At the r2SCAN level, a (101) slab of orthorhombic SrCa<sub>2</sub>Zn<sub>4</sub> in Immm (terminated by Sr over Ca) shows an E<sub>vac</sub> − E<sub>F</sub> of 2.43 eV.